Calculated properties

According to r²SCAN, CuInHfS<sub>3</sub> (space group P2<sub>1</sub>/m) has a nearest neighbours (Cu–S) of 2.30 Å, a nearest neighbours (Hf–S) of 2.49 Å and a nearest neighbours (In–S) of 3.19 Å. According to r²SCAN, MgPdZn<sub>2</sub>Ga (space group Cmcm) has a nearest neighbours (Pd–Ga) of 2.47 Å, a nearest neighbours (Zn–Zn) of 2.55 Å and a nearest neighbours (Mg–Pd) of 2.70 Å. According to r²SCAN, Ca<sub>3</sub>Pd<sub>2</sub>Cu<sub>7</sub> (space group R-3m) has a nearest neighbours (Cu–Cu) of 2.56 Å, a nearest neighbours (Pd–Cu) of 2.59 Å, a nearest neighbours (Ca–Cu) of 2.95 Å and a nearest neighbours (Ca–Pd) of 2.97 Å. According to r²SCAN, Co<sub>4</sub>Pt<sub>5</sub> (space group I4/mmm) has a nearest neighbours (Co–Co) of 2.53 Å, a nearest neighbours (Co–Pt) of 2.63 Å and a nearest neighbours (Pt–Pt) of 2.63 Å. At the r²SCAN level, ZrIrAs (space group Imm2) shows a nearest neighbours (Ir–As) of 2.42 Å and a nearest neighbours (Zr–As) of 2.83 Å. At the r²SCAN level, La<sub>3</sub>YN<sub>4</sub> (space group P2/c) shows a nearest neighbours (Y–N) of 2.50 Å and a nearest neighbours (La–N) of 2.57 Å. According to r2SCAN+rVV10, RhBi<sub>4</sub>Te (space group C2/c) has a nearest neighbours (Rh–Bi) of 2.78 Å and a nearest neighbours (Bi–Te) of 3.23 Å. At the r2SCAN+rVV10 level, Ca<sub>2</sub>PbSnTe<sub>4</sub> (space group P4/mmm) shows a nearest neighbours (Sn–Te) of 3.16 Å, a nearest neighbours (Ca–Te) of 3.19 Å and a nearest neighbours (Pb–Te) of 3.19 Å. At the r²SCAN level, Ca<sub>2</sub>Ni<sub>4</sub>SiP<sub>3</sub> (space group P4mm) shows a nearest neighbours (Ni–P) of 2.26 Å, a nearest neighbours (Ni–Si) of 2.29 Å and a nearest neighbours (Ca–P) of 2.99 Å. According to r2SCAN+rVV10, CaGeCl<sub>4</sub> (space group C2) has a nearest neighbours (Ge–Cl) of 2.43 Å and a nearest neighbours (Ca–Cl) of 2.73 Å. According to r²SCAN, silver tetracyanoborate (space group P-43m) has a nearest neighbours (C–N) of 1.15 Å, a nearest neighbours (B–C) of 1.58 Å and a nearest neighbours (Ag–N) of 2.24 Å. According to r²SCAN, Zr2Ti2Zn (space group C2/c) has a nearest neighbours (Ti–Ti) of 2.69 Å, a nearest neighbours (Ti–Zn) of 2.79 Å and a nearest neighbours (Zr–Ti) of 2.92 Å. According to r²SCAN, RuRh<sub>2</sub>Pt (space group C2/m) has a nearest neighbours (Rh–Rh) of 2.65 Å, a nearest neighbours (Ru–Rh) of 2.68 Å and a nearest neighbours (Pt–Pt) of 2.70 Å. At the r²SCAN level, YZnGa (space group Imm2) shows a nearest neighbours (Zn–Ga) of 2.51 Å and a nearest neighbours (Y–Zn) of 3.10 Å. At the r²SCAN level, Th<sub>7</sub>Fe<sub>3</sub> (space group P6<sub>3</sub>mc) shows a nearest neighbours (Th–Fe) of 2.71 Å. According to r²SCAN, Sr<sub>3</sub>Ni (space group Pnma) has a nearest neighbours (Sr–Ni) of 3.00 Å. At the r²SCAN level, Tm<sub>3</sub>Cu<sub>4</sub>Sn<sub>4</sub> (space group Immm) shows a nearest neighbours (Cu–Sn) of 2.59 Å and a nearest neighbours (Tm–Sn) of 3.00 Å. According to r²SCAN, Ag<sub>2</sub>Mn<sub>2</sub>AlS<sub>6</sub> (space group C2/m) has a nearest neighbours (Mn–S) of 2.39 Å, a nearest neighbours (Al–S) of 2.41 Å and a nearest neighbours (Ag–S) of 2.58 Å. At the r²SCAN level, BaAu6Ge (space group R-3m) shows a nearest neighbours (Au–Ge) of 2.53 Å and a nearest neighbours (Ba–Au) of 3.53 Å. At the r²SCAN level, Sc<sub>2</sub>NiAs<sub>2</sub> (space group P6<sub>3</sub>/mmc) shows a nearest neighbours (Ni–As) of 2.28 Å and a nearest neighbours (Sc–As) of 2.74 Å. At the r²SCAN level, VFePt2 (space group Pmmn) shows a nearest neighbours (Fe–Pt) of 2.67 Å and a nearest neighbours (V–Pt) of 2.68 Å. At the r²SCAN level, CsRbCeF<sub>6</sub> (space group P-31c) shows a nearest neighbours (Ce–F) of 2.17 Å, a nearest neighbours (Rb–F) of 2.82 Å and a nearest neighbours (Cs–F) of 3.02 Å. At the r²SCAN level, Sc<sub>2</sub>Hf (space group C2/m) shows a nearest neighbours (Hf–Hf) of 3.06 Å, a nearest neighbours (Sc–Sc) of 3.07 Å and a nearest neighbours (Sc–Hf) of 3.11 Å. At the r2SCAN+rVV10 level, molybdenum disulphide (space group P-6m2) shows a nearest neighbours (Mo–S) of 2.40 Å.